First-principles data

r²SCAN+rVV10 gives Ba2CdS2I2 in I4/mmm a basal-plane hole effective mass of 0.24 m₀.
r²SCAN predicts that Al$_{4}$Rh$_{2}$Li$_{3}$ in P$\bar{3}$m1 has an atomic volume of 13.7 Å³/atom.
r²SCAN gives Y6PN2S3 in C2/m an Y 4d projected DOS at the Fermi level (states/eV per Y atom) of 0.47, a P 3p projected DOS at the Fermi level (states/eV per P atom) of 0.078, a N 2p projected DOS at the Fermi level (states/eV per N atom) of 0.052 and a S 3p projected DOS at the Fermi level (states/eV per S atom) of 0.065.
r²SCAN+rVV10 gives Ge$_{3}$AsP$_{2}$ in C2/m a mean energy of the filled arsenic 4p states measured from the valence band edge of -3.47 eV, a P 3p orbital occupancy per atom of 3.5 and a mean energy of the filled phosphorus 3p states measured from the valence band edge of -3.65 eV.
r²SCAN+rVV10 gives GeMoTe6 in C2/m an E$_{form}$ of -0.07 eV atom⁻¹.
r²SCAN gives PtGeSi in P2$_{1}$/c an E$_{form}$ of -0.37 eV atom⁻¹.
r²SCAN predicts that CoHf$_{2}$Sc in Pnma has a modulus of the hafnium nuclear quadrupole coupling e²Qq/h of 1292 MHz, a highest Hf NQR frequency of 263 MHz, an EFG V$_{zz}$ (Co) of 8.11 ×10²¹ V/m², a cobalt electric field gradient (EFG) asymmetry parameter of 0.11, a modulus of the cobalt nuclear quadrupole coupling e²Qq/h of 82.3 MHz and a highest Co NQR frequency of 17.6 MHz.
r²SCAN gives MgBaTe$_{2}$O$_{7}$ in Ama2 a modulus of the magnesium nuclear quadrupole coupling e²Qq/h of 9.14 MHz and a highest Mg NQR frequency of 2.71 MHz.
r²SCAN gives AlGa$_{3}$Au$_{2}$ in P$\bar{4}$m2 a width of the hyperbolic region of 0.00 eV and an average interband contribution to Im(ε) in the 800–2500 nm range of 26.
r²SCAN+rVV10 gives InKBrCl in P4mm an EFG V$_{zz}$ (K) of -0.46 ×10²¹ V/m², a potassium electric field gradient (EFG) asymmetry parameter of 0.00, a modulus of the potassium nuclear quadrupole coupling e²Qq/h of 0.667 MHz, a highest K NQR frequency of 0.333 MHz, an EFG V$_{zz}$ (In) of -2.63 ×10²¹ V/m² and an indium electric field gradient (EFG) asymmetry parameter of 0.00.
r²SCAN gives La2Mg4CuAg in Amm2 an average Bader charge of La of 1.07 e, an average Bader charge of Mg of 0.85 e, an average Bader charge of Cu of -2.78 e and an average Bader charge of Ag of -2.79 e.
r²SCAN gives CuYAs$_{2}$ in I4/mmm a R(450 nm) of 44 %, a R(550 nm) of 44 %, a R(633 nm) of 49 % and a R(650 nm) of 50 %.
r²SCAN predicts that PtLa$_{2}$P$_{2}$ in P6$_{3}$/mmc has an atomic volume of 23.8 Å³/atom.
r²SCAN predicts that ZnCa$_{2}$SrBa in P4/mmm has a Re ε$_{r}$ at 633 nm wavelength of -4.8 and an imaginary part of the dielectric constant at a wavelength of 633 nm of 6.3.
r²SCAN gives SnAu$_{11}$Sr in C2/m an average Bader charge of Sr of 1.52 e, an average Bader charge of Au of -0.22 e and an average Bader charge of Sn of 0.87 e.
r²SCAN predicts that Na2NpHfN4 in P2/m has a splitting between the top valence band and the next same-spin band of 0.02 eV.
r²SCAN+rVV10 predicts that C$_{16}$H$_{16}$CuN$_{2}$O$_{5}$ in P$\bar{1}$ has a hull distance of 183 meV per atom, an E$_{coh}$ of 5.01 eV atom⁻¹ and a theoretical density of 1.69 g/cm³.
HSE06 gives Sc$_{2}$MgBr$_{6}$ in C2/m a theoretical smallest direct gap of 0.81 eV.
r²SCAN+U shifted to the HSE06 gap gives Ti$_{2}$O$_{2}$F$_{3}$ in Cc a refractive index along the b axis at 589 nm of 2.04, a refractive index n for 589 nm light polarised at 38° to the c axis of 2.17 and a refractive index at 589 nm in a direction 51° from the a axis of 2.91.
r²SCAN predicts that Pd$_{2}$Eu in Fd$\bar{3}$m has a stiffness matrix element C$_{11}$ of 141 GPa, a stiffness matrix element C$_{12}$ of 84.2 GPa and a stiffness matrix element C$_{44}$ of 48.5 GPa.
r²SCAN gives Pt$_{3}$YSi in P4mm an interband imaginary permittivity ε″ at 3 eV of 12 and an interband imaginary permittivity ε″ at 5 eV of 6.2.
r²SCAN predicts that Pt$_{3}$Ni in Imm2 has a theoretical SOC-corrected band gap of 0.00 eV.
r²SCAN+rVV10 predicts that C$_{4}$H$_{4}$ON$_{2}$S in P$\bar{1}$ has a C 2p orbital occupancy per atom of 2.4, a mean energy of the filled carbon 2p states measured from the valence band edge of -5.68 eV, a H 1s orbital occupancy per atom of 0.6, a mean energy of the filled hydrogen 1s states measured from the valence band edge of -6.91 eV, an O 2p orbital occupancy per atom of 4.6 and a mean energy of the filled oxygen 2p states measured from the valence band edge of -3.27 eV.
r²SCAN predicts that AuCu$_{3}$Ba$_{4}$ in Pmm2 has a lightness in the CIE L*a*b* color space of 78, an a* of 0.00, a b* of 12 and a CIE 1976 a,b chroma of 12.